Computed values

At the DFT (r2SCAN) level, the (10-2) surface of NdTa3O9 in P21/m shows a surface energy of 0.89 J/m2.
According to DFT (r2SCAN), the (110) facet of tetragonal ZnV in #123 has a surface energy of 1.84 J/m2.
At the hybrid DFT (HSE06) level, orthorhombic GaMg2PN4 in #31 (temperature: 300) shows a lattice thermal conductivity in its best direction at 300 K by the Boltzmann equation in HSE06 of 51.74 W/(m K), a mean lattice thermal conductivity with one isotope of each element at 300 K by the Boltzmann equation in HSE06 of 46.07 W/(m K), a share of the heat-carrying phonons' scattering that is by four-phonon collisions at 300 K by the Boltzmann equation in HSE06 of 1.8 %, a free path beyond which half of the heat is carried at 300 K by the Boltzmann equation in HSE06 of 225.3 nm, a lattice thermal conductivity along a at 300 K by the Boltzmann equation in HSE06 of 48.23 W/(m K) and a lattice thermal conductivity along b at 300 K by the Boltzmann equation in HSE06 of 33.76 W/(m K).
According to DFT (r2SCAN), rhombohedral Zr3O in #167 has a formation energy of -1.52 eV/atom.